Relaxed structures from a DFT study of N on Te's site at the Te core of the 30° Shockley partial in CdTe (F-43m)

They can include metastable forms and reference structures, such as a clean host or a free molecule. Learned potentials proposed many of the starting structures, and made any amorphous part.

The defect in the dipole's cell (Cd288NTe287, charge -1), relaxed in r2SCAN:
576
Lattice="24.8616 -22.7179 1.0841 23.4425 22.7179 -1.3517 0 0 18.5481" pbc="T T T"
Cd 33.18 11.889 -0.662
Te 19.801 7.043 -0.488
Te 27.884 7.082 -0.454
Cd 30.538 8.064 -0.527
Te 22.478 10.835 -0.488
Te 30.522 10.887 -0.549
Cd 17.084 11.741 -0.549
Cd 25.154 11.796 -0.486
Te 17.125 14.61 -0.55
Te 25.186 14.636 -0.461
Cd 19.818 15.545 -0.471
Cd 27.867 15.613 -0.499
Cd 27.945 4.25 -0.358
Cd 22.473 7.987 -0.447
Te 19.889 18.4 -0.389
Te 27.931 18.443 -0.419
Cd 22.591 19.365 -0.369
Te 30.871 -0.517 -0.131
Cd 25.497 0.457 -0.134
Cd 33.481 0.51 -0.135
Cd 17.326 0.357 0.02
Te 20.346 -4.256 0.139
Cd 31.097 -3.359 0.108
Cd 23.001 -3.319 0.067
Te 36.621 -4.216 0.203
Te 17.764 -8.045 0.345
Cd 36.599 -7.106 0.323
Cd 14.992 -3.22 0.373
Cd 39.333 -3.391 0.607
Te 9.74 -8.02 0.737
Cd 12.4 -6.998 0.652
Te 12.35 -4.207 0.797
Cd 7.179 -3.275 0.872
Te 39.597 -0.51 0.911
Te 47.607 -0.507 0.855
Cd 44.962 0.46 0.916
Te 7.371 -0.455 1.048
Cd 4.725 0.479 1.14
Te 4.916 3.319 1.33
Cd 39.955 4.377 1.324
Cd 7.676 4.162 1.396
Te 39.927 7.178 1.408
Te 7.675 7.04 1.46
Cd 37.235 0.753 1.567
Te 13.025 3.071 1.634
Te 37.253 3.508 1.637
Cd 10.378 7.955 1.562
Cd 34.534 8.133 1.627
Te 34.53 10.939 1.644
Cd 13.068 11.771 1.641
Te 15.734 6.963 1.735
Cd 15.678 4.058 1.794
Te 31.898 7.11 1.786
Cd 18.4 7.93 1.821
Te 18.434 10.801 1.773
Te 26.517 10.869 1.829
Cd 21.112 11.753 1.828
Cd 29.185 11.861 1.772
Te 21.157 14.607 1.846
Te 29.223 14.689 1.805
Te 21.247 3.289 1.938
Cd 31.929 4.291 1.868
Te 23.856 7.071 1.876
Cd 26.522 8.032 1.861
Cd 23.842 15.569 1.859
Te 23.911 18.411 1.94
Cd 26.607 19.385 1.906
Cd 12.967 0.052 1.981
Te 29.305 3.285 1.967
Cd 23.908 4.229 1.97
Te 26.862 -0.5 2.194
Te 34.869 -0.508 2.197
Cd 21.462 0.457 2.181
Cd 29.509 0.459 2.173
Te 18.829 -0.495 2.288
Cd 24.42 -18.457 2.442
Te 24.375 -4.264 2.39
Te 32.493 -4.275 2.442
Cd 27.042 -3.335 2.376
Te 21.726 -19.428 2.514
Te 24.478 -15.618 2.529
Cd 27.173 -14.675 2.506
Te 27.18 -11.828 2.527
Cd 29.872 -10.909 2.545
Te 29.852 -8.053 2.498
Te 21.778 -8.034 2.548
Cd 24.449 -7.098 2.488
Cd 35.183 -3.38 2.486
Cd 18.971 -3.316 2.459
Cd 19.178 -14.622 2.622
Te 35.245 -11.883 2.623
Cd 21.822 -10.86 2.57
Cd 32.538 -7.141 2.552
Te 16.347 -4.295 2.639
Te 19.145 -11.807 2.668
Te 37.946 -8.064 2.655
Cd 16.419 -7.089 2.67
Cd 13.766 -10.836 2.85
Cd 40.644 -7.168 2.849
Te 13.749 -8.032 2.918
Te 40.702 -4.295 2.924
Cd 43.421 -3.375 3.014
Cd 8.454 -6.986 3.06
Cd 11.137 -2.745 3.056
Cd 9.289 0.267 3.134
Te 8.551 -4.177 3.153
N 11.27 -0.578 3.242
Te 43.603 -0.523 3.224
Cd 40.992 0.509 3.237
Te 3.295 -0.494 3.395
Cd 0.654 0.471 3.447
Te 41.188 3.314 3.626
Te 9.063 3.171 3.655
Cd 38.587 8.126 3.741
Cd 11.766 4.174 3.926
Te 11.713 7.043 3.9
Te 35.901 7.21 3.936
Cd 35.854 4.416 3.969
Cd 14.406 7.938 4.046
Te 14.411 10.821 3.971
Cd 33.176 11.884 3.968
Te 17.165 3.257 4.15
Te 19.801 7.045 4.149
Cd 30.536 8.061 4.106
Te 22.478 10.837 4.148
Te 30.518 10.884 4.084
Cd 17.093 11.752 4.085
Cd 25.154 11.798 4.147
Te 17.129 14.618 4.086
Cd 27.869 15.618 4.124
Te 33.284 3.315 4.194
Cd 19.828 4.188 4.241
Te 27.882 7.08 4.18
Cd 22.473 7.989 4.188
Te 25.187 14.637 4.171
Cd 19.823 15.549 4.165
Te 19.89 18.403 4.246
Te 27.932 18.446 4.211
Te 25.292 3.288 4.298
Cd 27.942 4.248 4.276
Cd 22.593 19.364 4.263
Te 14.745 -0.554 4.418
Te 22.847 -0.489 4.507
Te 30.869 -0.516 4.507
Cd 25.495 0.457 4.5
Cd 33.48 0.509 4.503
Cd 17.34 0.429 4.562
Cd 28.447 -18.471 4.736
Te 28.418 -4.275 4.706
Cd 31.095 -3.357 4.745
Cd 23.003 -3.319 4.702
Te 25.734 -19.412 4.753
Cd 20.438 -18.442 4.84
Te 28.504 -15.62 4.818
Cd 25.835 -10.884 4.844
Te 25.805 -8.043 4.81
Cd 28.484 -7.121 4.808
Te 20.351 -4.265 4.777
Te 36.621 -4.219 4.84
Te 20.473 -15.614 4.933
Cd 23.159 -14.658 4.852
Cd 31.217 -14.712 4.855
Te 23.153 -11.823 4.886
Te 31.22 -11.849 4.864
Cd 33.917 -10.938 4.943
Te 33.915 -8.061 4.878
Cd 20.422 -7.085 4.872
Cd 17.8 -10.86 4.996
Te 17.763 -8.049 4.989
Cd 36.598 -7.11 4.958
Cd 14.982 -3.265 4.965
Te 15.116 -11.784 5.157
Cd 12.388 -7.01 5.217
Cd 39.332 -3.393 5.243
Te 12.318 -4.214 5.272
Cd 11.985 -0.154 5.26
Te 9.73 -8.026 5.367
Te 7.402 -0.428 5.419
Cd 7.171 -3.239 5.451
Te 39.595 -0.51 5.549
Te 47.605 -0.507 5.489
Cd 44.961 0.46 5.554
Cd 4.754 0.464 5.665
Cd 7.697 4.14 5.947
Te 4.931 3.305 5.952
Cd 39.955 4.377 5.961
Te 39.927 7.178 6.045
Te 7.686 7.025 6.072
Cd 37.233 0.753 6.204
Te 13.033 3.004 6.164
Cd 10.39 7.935 6.239
Te 37.252 3.508 6.274
Cd 34.534 8.135 6.263
Te 34.529 10.942 6.277
Cd 13.065 11.772 6.278
Cd 15.64 4.048 6.424
Te 15.737 6.96 6.374
Te 31.897 7.112 6.421
Te 18.436 10.803 6.409
Cd 29.169 11.826 6.409
Te 29.177 14.65 6.443
Cd 31.927 4.292 6.505
Te 23.852 7.064 6.51
Cd 18.4 7.932 6.459
Cd 26.517 8.018 6.497
Te 26.501 10.853 6.465
Cd 21.115 11.756 6.464
Te 21.16 14.611 6.482
Cd 23.847 15.575 6.492
Cd 26.611 19.401 6.531
Te 21.249 3.285 6.573
Te 29.303 3.286 6.602
Cd 23.909 4.222 6.606
Te 23.916 18.418 6.574
Te 26.86 -0.499 6.83
Te 34.868 -0.509 6.834
Cd 21.443 0.45 6.796
Cd 29.507 0.459 6.811
Te 18.803 -0.482 6.864
Te 24.372 -4.262 7.028
Cd 27.04 -3.335 7.014
Te 21.725 -19.427 7.15
Cd 24.418 -18.457 7.075
Cd 27.17 -14.674 7.132
Te 29.851 -8.051 7.132
Cd 24.448 -7.096 7.126
Te 32.493 -4.274 7.077
Cd 35.184 -3.381 7.123
Cd 18.955 -3.301 7.072
Te 24.476 -15.618 7.164
Te 27.178 -11.827 7.161
Cd 21.821 -10.859 7.209
Cd 29.87 -10.905 7.174
Te 21.777 -8.033 7.19
Cd 32.538 -7.139 7.183
Cd 19.178 -14.622 7.261
Te 35.247 -11.897 7.272
Te 19.144 -11.806 7.308
Te 37.945 -8.063 7.292
Cd 16.404 -7.08 7.301
Te 16.329 -4.283 7.264
Cd 13.759 -10.811 7.477
Te 13.725 -8.004 7.526
Cd 40.643 -7.167 7.485
Te 40.702 -4.295 7.56
Cd 43.42 -3.375 7.649
Cd 8.403 -7.068 7.695
Cd 11.088 -3.228 7.659
Te 8.417 -4.261 7.778
Cd 8.631 0.372 7.841
Te 11.268 -0.458 7.888
Te 43.599 -0.523 7.86
Cd 40.989 0.512 7.875
Te 3.341 -0.476 7.98
Cd 0.686 0.465 8.064
Te 8.956 3.235 8.315
Te 41.187 3.317 8.264
Cd 11.748 3.979 8.444
Cd 38.585 8.133 8.374
Te 11.715 6.919 8.545
Cd 35.854 4.417 8.606
Te 35.901 7.211 8.572
Te 14.402 10.808 8.606
Cd 33.177 11.873 8.606
Cd 14.373 7.923 8.665
Cd 30.536 8.055 8.744
Te 30.518 10.878 8.723
Cd 17.085 11.745 8.718
Te 17.126 14.614 8.721
Te 17.176 3.227 8.77
Te 33.283 3.315 8.831
Te 19.808 7.046 8.784
Te 27.881 7.077 8.818
Cd 22.479 7.988 8.824
Te 22.477 10.836 8.785
Cd 25.152 11.794 8.785
Te 25.174 14.633 8.811
Cd 19.819 15.548 8.798
Cd 27.854 15.608 8.767
Te 25.292 3.286 8.936
Cd 19.823 4.189 8.869
Cd 27.942 4.245 8.914
Te 19.889 18.403 8.881
Te 27.898 18.439 8.853
Cd 22.59 19.368 8.896
Te 14.818 -0.553 8.969
Te 22.833 -0.486 9.132
Te 30.868 -0.516 9.145
Cd 25.484 0.454 9.132
Cd 33.479 0.51 9.141
Cd 17.403 0.373 9.221
Cd 28.448 -18.47 9.345
Te 28.418 -4.274 9.343
Cd 22.993 -3.316 9.336
Te 25.738 -19.416 9.382
Te 28.501 -15.62 9.444
Te 25.805 -8.042 9.447
Cd 28.485 -7.12 9.445
Te 20.335 -4.252 9.401
Cd 31.095 -3.358 9.382
Cd 20.437 -18.441 9.476
Cd 23.159 -14.656 9.488
Cd 31.21 -14.711 9.452
Te 23.154 -11.822 9.524
Te 31.219 -11.846 9.49
Cd 25.836 -10.883 9.48
Te 33.914 -8.047 9.513
Cd 20.414 -7.074 9.505
Te 36.623 -4.216 9.478
Te 20.474 -15.613 9.572
Cd 17.797 -10.853 9.632
Cd 33.912 -10.919 9.571
Te 17.753 -8.04 9.62
Cd 36.601 -7.106 9.596
Cd 15.038 -3.233 9.625
Te 15.111 -11.775 9.782
Cd 12.408 -7.056 9.881
Cd 39.335 -3.391 9.881
Te 9.734 -8.035 10.002
Te 12.386 -4.262 9.972
Cd 7.144 -3.295 10.117
Te 47.616 -0.503 10.108
Te 7.269 -0.463 10.217
Te 39.6 -0.509 10.189
Cd 44.969 0.459 10.182
Cd 4.632 0.483 10.341
Te 4.887 3.319 10.595
Cd 7.615 4.24 10.584
Cd 39.954 4.384 10.598
Te 7.661 7.096 10.709
Te 39.924 7.186 10.682
Cd 37.238 0.755 10.844
Cd 10.384 7.956 10.816
Te 13.115 3.173 10.885
Te 37.253 3.51 10.912
Cd 34.533 8.13 10.901
Te 34.53 10.936 10.916
Cd 13.07 11.775 10.913
Te 15.758 7.025 11.006
Te 18.442 10.826 11.046
Cd 29.172 11.83 11.047
Cd 15.772 4.148 11.05
Cd 31.927 4.288 11.143
Te 31.897 7.107 11.06
Cd 18.432 7.963 11.092
Cd 26.521 8.021 11.135
Te 26.503 10.856 11.103
Cd 21.122 11.766 11.101
Te 21.156 14.618 11.12
Te 29.182 14.656 11.08
Cd 23.841 15.576 11.132
Te 21.252 3.293 11.208
Te 29.302 3.284 11.24
Cd 23.913 4.228 11.243
Te 23.855 7.069 11.15
Te 23.898 18.418 11.214
Cd 26.588 19.396 11.18
Cd 13.608 0.311 11.294
Cd 21.486 0.462 11.449
Cd 29.5 0.457 11.446
Te 18.849 -0.486 11.537
Te 26.851 -0.5 11.465
Te 34.87 -0.506 11.471
Cd 27.037 -3.335 11.65
Cd 24.42 -18.456 11.704
Te 24.367 -4.261 11.661
Te 32.494 -4.273 11.716
Cd 18.992 -3.308 11.733
Te 21.727 -19.428 11.783
Te 24.481 -15.618 11.798
Cd 27.175 -14.674 11.765
Te 27.181 -11.828 11.796
Cd 21.819 -10.856 11.845
Cd 29.873 -10.908 11.804
Te 29.853 -8.053 11.768
Te 21.772 -8.029 11.822
Cd 24.445 -7.096 11.762
Cd 32.539 -7.139 11.824
Cd 35.184 -3.379 11.76
Cd 19.176 -14.617 11.898
Te 35.249 -11.882 11.894
Te 19.141 -11.801 11.945
Te 37.949 -8.061 11.929
Cd 16.413 -7.092 11.95
Te 16.357 -4.286 11.914
Cd 13.768 -10.842 12.122
Cd 40.648 -7.165 12.122
Te 13.743 -8.035 12.185
Te 40.707 -4.293 12.198
Cd 8.416 -7.081 12.333
Cd 43.426 -3.372 12.288
Cd 11.117 -3.269 12.326
Te 8.439 -4.266 12.424
Te 43.616 -0.52 12.498
Cd 8.601 0.536 12.523
Cd 41.003 0.511 12.511
Te 11.202 -0.473 12.641
Te 3.281 -0.48 12.656
Cd 0.635 0.469 12.716
Te 8.949 3.345 12.929
Te 41.191 3.317 12.897
Cd 38.586 8.133 13.018
Cd 11.722 4.163 13.131
Cd 35.854 4.418 13.245
Te 11.702 7.038 13.169
Te 35.901 7.213 13.212
Te 14.408 10.822 13.248
Cd 33.179 11.871 13.247
Cd 14.399 7.94 13.321
Te 17.203 3.273 13.424
Te 19.811 7.062 13.426
Cd 30.537 8.056 13.382
Te 22.478 10.843 13.424
Te 30.519 10.879 13.359
Cd 17.091 11.754 13.362
Cd 25.155 11.797 13.424
Te 17.128 14.621 13.362
Te 25.175 14.636 13.448
Cd 19.823 15.551 13.442
Cd 27.855 15.61 13.407
Te 33.284 3.316 13.469
Cd 19.867 4.211 13.52
Te 27.883 7.078 13.456
Cd 22.485 7.996 13.465
Te 19.89 18.405 13.523
Te 27.9 18.441 13.488
Cd 22.592 19.369 13.546
Te 25.292 3.288 13.575
Cd 27.942 4.246 13.552
Te 14.908 -0.511 13.798
Te 22.841 -0.484 13.792
Te 30.867 -0.515 13.779
Cd 25.492 0.457 13.777
Cd 33.478 0.51 13.776
Cd 17.528 0.465 13.881
Te 25.717 -19.413 14.024
Cd 28.42 -18.456 13.997
Te 28.417 -4.276 13.978
Cd 31.093 -3.356 14.018
Cd 23.007 -3.315 13.978
Cd 20.442 -18.443 14.112
Te 28.496 -15.61 14.087
Cd 23.164 -14.658 14.123
Cd 31.2 -14.686 14.116
Te 31.217 -11.828 14.134
Cd 25.839 -10.885 14.116
Te 25.805 -8.044 14.081
Cd 20.42 -7.081 14.147
Cd 28.486 -7.124 14.081
Te 20.351 -4.257 14.057
Te 36.623 -4.217 14.114
Te 20.477 -15.614 14.204
Te 23.156 -11.823 14.157
Cd 33.92 -10.934 14.212
Te 33.917 -8.057 14.15
Cd 36.6 -7.108 14.232
Cd 15.026 -3.289 14.245
Cd 17.797 -10.851 14.273
Te 17.757 -8.038 14.271
Te 15.112 -11.775 14.438
Cd 12.421 -7.082 14.534
Cd 39.336 -3.391 14.517
Te 9.739 -8.037 14.645
Te 12.39 -4.28 14.638
Cd 7.146 -3.293 14.757
Te 7.247 -0.46 14.836
Te 39.6 -0.509 14.82
Te 47.62 -0.503 14.779
Cd 44.971 0.458 14.833
Cd 4.614 0.489 14.994
Cd 12.539 0.316 15.168
Te 4.882 3.324 15.23
Cd 39.957 4.377 15.233
Cd 7.611 4.242 15.261
Te 39.929 7.178 15.317
Te 7.661 7.098 15.359
Cd 37.236 0.752 15.475
Te 13.02 3.182 15.472
Te 37.254 3.508 15.548
Cd 10.386 7.946 15.51
Cd 34.536 8.138 15.541
Te 34.532 10.945 15.559
Cd 13.067 11.776 15.556
Cd 15.734 4.06 15.721
Te 15.735 6.965 15.651
Te 31.899 7.114 15.699
Cd 18.402 7.938 15.736
Te 18.435 10.807 15.685
Te 26.503 10.855 15.74
Cd 21.115 11.758 15.741
Cd 29.172 11.826 15.684
Te 29.18 14.651 15.716
Cd 31.928 4.294 15.78
Te 23.855 7.067 15.789
Cd 26.52 8.02 15.774
Te 21.16 14.612 15.759
Cd 23.846 15.576 15.774
Cd 26.612 19.402 15.829
Te 21.255 3.289 15.859
Te 29.304 3.287 15.878
Cd 23.916 4.226 15.885
Te 23.917 18.419 15.855
Te 26.861 -0.5 16.105
Te 34.87 -0.507 16.106
Cd 21.466 0.454 16.103
Cd 29.507 0.46 16.085
Te 18.825 -0.473 16.229
Te 24.375 -4.263 16.303
Te 32.493 -4.273 16.35
Cd 27.043 -3.335 16.288
Te 21.725 -19.428 16.425
Cd 24.417 -18.456 16.355
Te 24.479 -15.618 16.439
Cd 27.173 -14.673 16.413
Te 27.18 -11.827 16.436
Te 29.852 -8.052 16.407
Cd 24.451 -7.098 16.399
Cd 35.184 -3.38 16.395
Cd 18.974 -3.298 16.364
Cd 19.181 -14.623 16.533
Te 35.248 -11.888 16.545
Cd 21.825 -10.86 16.481
Cd 29.873 -10.908 16.457
Te 21.78 -8.034 16.461
Cd 32.538 -7.139 16.456
Te 19.147 -11.807 16.578
Te 37.946 -8.061 16.568
Cd 16.407 -7.062 16.59
Te 16.34 -4.261 16.57
Cd 13.766 -10.814 16.773
Cd 40.645 -7.166 16.763
Te 40.702 -4.294 16.836
Te 13.739 -8.007 16.86
Cd 43.42 -3.374 16.927
Cd 8.41 -7.075 16.974
Cd 11.11 -3.251 16.986
Te 8.431 -4.267 17.061
Te 43.602 -0.523 17.136
Cd 40.992 0.511 17.147
Cd 8.585 0.417 17.176
Te 3.341 -0.477 17.345
Te 11.178 -0.5 17.438
Cd 0.685 0.463 17.375
Te 41.189 3.315 17.537
Te 8.927 3.268 17.566
Cd 38.589 8.125 17.65
Cd 11.699 4.016 17.843
Te 11.704 6.941 17.822
Te 35.903 7.21 17.847
Cd 35.855 4.416 17.879
Te 14.402 10.801 17.882
Cd 14.376 7.916 17.958
Te 17.169 3.215 18.073
Te 33.284 3.315 18.105
Te 25.295 3.288 18.215
Cd 19.817 4.186 18.154
Te 14.728 -0.523 18.369
Te 22.848 -0.488 18.429
Te 28.42 -4.275 18.617
Te 25.732 -19.415 18.666
Cd 28.44 -18.464 18.652
Te 28.498 -15.616 18.731
Te 25.807 -8.044 18.72
Cd 28.487 -7.122 18.721
Cd 20.439 -18.442 18.752
Te 20.476 -15.615 18.844
Cd 23.162 -14.658 18.764
Cd 31.207 -14.711 18.782
Te 23.156 -11.824 18.796
Te 31.218 -11.846 18.779
Cd 25.839 -10.885 18.756
Cd 33.91 -10.919 18.849
Te 33.913 -8.047 18.787
Cd 20.422 -7.077 18.781
Cd 17.802 -10.857 18.904
Te 15.119 -11.785 19.067
